Calculated properties

Al3RhCo (space group P3m1) by r2SCAN -> density of states within about 0.2 eV of the Fermi energy 0.664 states/eV per atom, G_VRH 75.58 GPa, E_Hill 195.0 GPa, single-crystal elastic constant C11 249.1 GPa, single-crystal elastic constant C12 109.2 GPa, single-crystal elastic constant C13 91.99 GPa